Computed values

Calculations on MnNi2 (space group I4_1/amd, no. 141) with r2SCAN yield an average Bader volume of Mn of 10.6 Å³ and an average Bader volume of Ni of 12.0 Å³.

With r2SCAN, we obtain for RbTl4F12 (space group Im-3m, no. 229) an average Bader volume of Rb of 23.4 Å³, an average Bader volume of Tl of 16.4 Å³ and an average Bader volume of F of 16.5 Å³.

With r²SCAN+rVV10, we obtain for CsCoZrSe3 (space group P2_1/m, no. 11) an average Bader volume of Cs of 36.1 Å³, an average Bader volume of Co of 13.7 Å³, an average Bader volume of Zr of 13.5 Å³ and an average Bader volume of Se of 32.3 Å³.

Calculations on DyPt4In (space group F-43m, no. 216) with r2SCAN yield an average Bader volume of Dy of 15.2 Å³, an average Bader volume of Pt of 19.0 Å³ and an average Bader volume of In of 17.8 Å³.